Calculations on a W atom (in F5W; bonded to 5 F, and to Rh of the surface) of the adsorbed product of the step WF6 → WF5* + F* on adsorbate-free Rh(111) (adsorbed at a surface density of 1.01 × 10¹⁴ per cm²) with RPBE ΔSCF on r2SCAN+rVV10 geometries (remark: not checked against measurements; the product may have lower forms; less sure for a transition metal in a compound) yield a core-level W 4f7/2 binding-energy shift (relative to W bonded to 6 F in gaseous WF6, after adding the adsorbate-free surface's work function) of -6.17 eV. With PBEsol ΔSCF on r2SCAN+rVV10 geometries, we obtain for a W atom (in C10H24N3W; bonded to 3 N, and to 3 O of the surface) of the adsorbed product of the step O-H* + W(NtBu)2(NMe2)2 → O-W(NtBu)2(NMe2)* + HNMe2 on hydroxylated α-Al2O3(0001), with 15.3 bridging OH per nm² (coverage 0.73 per nm²) (remark: not checked against measurements; the product may have lower forms; less sure for a transition metal in a compound) a core-level W 4f7/2 binding-energy shift (relative to W bonded to 4 N in gaseous W(NtBu)2(NMe2)2) of -1.01 eV. With PBEsol ΔSCF on r2SCAN+rVV10 geometries, we obtain for a W atom (in F6W; bonded to 6 F, and to O of the surface) of reacted WF6 (turned into F6OW (with O from the slab, on Al)) on AlN(10-10) fully covered with Al-OH and N-H groups (one OH per top Al, one H per top N) (adsorbed at a surface density of 1.08 × 10¹⁴ per cm²) (remark: not checked against measurements; the surface is metastable, as it has a lower form; other products may be lower; less sure, as electrons probably drifted into a level that the hole pulls down; less sure for a transition metal in a compound) a core-level W 4f7/2 binding-energy shift (relative to W bonded to 6 F in gaseous WF6) of -3.59 eV.